Computed values

Formula	Symmetry	Case	Method	Remark	Ionization energy [eV]
PdGeSe4	-	sheet	PBEsol	-	5.5
GeHfO3	No. 160	(11-20) surface plane, 11.5-Å-thick slab	r2SCAN+D3(BJ)	-	5.9
HgIn4As4Se	No. 160	(11-20) surface plane, 6.5-Å-thick slab	HSE06	-	5.4
In4PAsSb2	No. 156	(11-20) surface plane, 6.6-Å-thick slab	HISS+SOC	-	5.5
HfSnPtS6	-	bismuth-on-platinum substitution in a sheet, substitution level 1/4	HSE12	-	6.9
BaAs2Te2Se6	P-1	(110) surface, 8.6 Å film	PBEsol	-	4.8
Rb2ZnAsH	P21/m	(010) surface, 8.4 Å film	r2SCAN+SOC	-	2.4
Ca2AlGeAs	No. 11	(010) surface plane, 12.7-Å-thick slab	EV93	-	3.4
ScInN2	No. 26	(010) surface plane, 12.2-Å-thick slab	r2SCAN	-	5.3
LiBi3O4At2	No. 38	(110) surface plane, 5.9-Å-thick slab	HSE06	-	5.2
GaAlP2	No. 12	(100) surface plane, 19.3-Å-thick slab	HSE06	-	5.1
Cs2PdH2	Pnnm	(001) surface, 13.6 Å film	r2SCAN+SOC	-	2.9
CuSnSbSe3	No. 11	(010) surface plane, 10.0-Å-thick slab	HSE06	-	5.2
lithium orthoniobate	No. 139	(100) surface plane, 10.2-Å-thick slab	HSE06	-	7.2
α-lithium azide	-	(010) surface plane, 9.9-Å-thick slab	TASK	-	6.2
Zn2VO4	C2/m	(100) surface, 5.1 Å film	r2SCAN	-	4.9
CuB2C8N8	-	neutral C vacancy (site 1 of 3) in a sheet, 19-atom cell	PBEsol	doubtful	7.7
In2AlNP2	No. 44	(010) surface plane, 5.9-Å-thick slab	HLE16	-	5.5
CaNiAsN	No. 129	(100) surface plane, 3.7-Å-thick slab	r2SCAN	-	3.3
Ag2CdSiTe4	I-42m	(100) surface, 12.5 Å film	PBEsol	-	5.4
Bi2Sb2S3Te3	-	neutral sulfur monovacancy (next to 1 Bi and 2 Sb) in a sheet, 20-site supercell	optB88-vdW	-	4.9
InSbS	No. 12	sheet, 1 layer thick	HSEsol	-	5.8
Sr2CdSb2	Cmc21	(110) surface, 9.1 Å film	r2SCAN	-	3.2
RbBaBr3	No. 59	(100) surface plane, 4.9-Å-thick slab	LDA	-	6.6